Calculated properties

[r²SCAN] In2O3 (#15) (remark: doubtful: it includes the strain energy of another functional's geometry): ΔE_f = -1.61 eV per atom; vs experiment: In2O3 (Ia-3): formation enthalpy = -221.5 kcal/mol (298 K)
[GGA-PBEsol] HfZrSi2O8 (#119), V_Si (q = 0) (site 1 of 2), 36-atom host supercell, chemical potentials taken from the elemental phases: formation energy E_f = 15.31 eV